Computed values

At the DD-r²SCAN level, Cr on Si's site in 4H-SiC [P63mc] (on the quasi-cubic site of Si, net spin 2 μB at charge 0 and 3 μB at charge -1) (remark: such values missed their lab check) shows an E_rel (q = 0, from the q = -1 geometry) of 0.41 eV, a Huang–Rhys factor S for relaxation in charge state 0 from the geometry of charge state -1 of 5.4, an effective vibrational quantum ħΩ at charge 0 along the generalized coordinate Q between charge states 0 and -1 of 68 meV, an E_rel (q = -1, from the q = 0 geometry) of 0.41 eV, a Huang–Rhys factor S for relaxation in charge state -1 from the geometry of charge state 0 of 5.5 and an effective vibrational quantum ħΩ at charge -1 along the generalized coordinate Q between charge states 0 and -1 of 67 meV.

At the r²SCAN-D4//ωB97X-D3(BJ) level, the gas-phase dissociative ionization e⁻ + InMe2(NSi2H6) → InMe2 + NSi2H6⁺ (rearranged) + 2 e⁻ (remark: not checked against measurements) shows an Eth (thermochemical, 0 K) of 9.44 eV.

At the LAK + defect scattering theory level, a Hf substitutional on Al (Hf(Al)) in RuAl (ruthenium aluminide) [Pm3̄m] (remark: not checked against measurements) shows a residual resistivity increase per at.% of defects, dilute limit of 3.62 μΩ cm per at.%.

According to r²SCAN ΔSCF on r²SCAN+rVV10 geometries, a C atom (bonded to 3 H and C; one of 3 alike) of intact adsorbed AlEt3 on bare TiN(100) (coverage 0.86 per nm²) (remark: not checked against measurements) has an initial-state part of the C 1s shift (relative to C bonded to 3 H and C in gaseous AlEt3, after adding the adsorbate-free surface's work function) of -0.13 eV.